Lu7GeNb7WO32 (P1) was studied in r2SCANh, where its ρ equals 7.69 g/cm^3 and its energy above the lowest-energy combination of other phases equals 30 meV per atom. ThRuC2 (P41) was studied in r²SCAN, where its ρ equals 10.15 g/cm^3, its energy above the lowest-energy combination of other phases equals 43 meV per atom, its atomization energy per atom equals 7.18 eV atom⁻¹ and its total DOS at the Fermi energy equals 0.21 per eV per atom. A neutral O vacancy in Be2(BO3)F (R-3c) was studied in r²SCAN, where its ΔM_tot per vacancy equals 0.00 Bohr magnetons. Within HSE, BiCoS (P213) is found to have a computed lowest direct bandgap of 1.08 eV. Within r²SCAN, Ba2Ni9B6 (R-3m) is found to have an E_f of -0.21 eV atom⁻¹. Within r²SCAN, Mn4SiB4 (Immm) is found to have a bulk modulus K of 216 GPa. Va_O (q = 0) in CoNbO4 (P2/c) (O-rich) was studied in r²SCAN, where its formation energy E_f equals 3.14 eV. Within HSE06+D3, PbThO4 (C2/c) is found to have a computed band gap of 3.15 eV. Ni4GaSi7 (P-43m) was studied in r²SCAN, where its E_f equals -0.38 eV atom⁻¹. KNb3Cl8 (P3m1) was studied in r2SCAN+rVV10, where its largest local moment equals 0.43 Bohr magnetons, its magnetisation μ0M equals 0.00 T and its E(lowest non-FM order) − E(FM) equals -11 meV per magnetic atom. Within r²SCAN, a (001)-oriented surface of Ca10As2S7 (Cmc2_1) (remark: may be polar) is found to have a surface energy of 0.74 J/m2. A (112)-oriented surface of MnRhPdGa (I-4m2) (slab: large) was studied in RPBE, where its O adsorption energy (RPBE) equals 0.34 eV, its RPBE-calculated adsorption energy E_ads for CO equals -1.54 eV and its E_ads(O) − E_ads(CO) (RPBE) equals 1.88 eV. A (0001)-oriented surface of Ba3B2Te6 (R-3c) was studied in r²SCAN, where its surface energy equals 0.17 J/m2. The (105) surface of TiV2Tc2 (I4/mmm) was studied in r²SCAN, where its surface energy equals 2.97 J/m2. monoclinic cobalt monogermanide was studied in r²SCAN, where its G-modulus equals 96 GPa and its Young modulus equals 242 GPa. Within HSE, CsRbSn2P2 (P2_1/m) is found to have a computed band gap of 0.72 eV.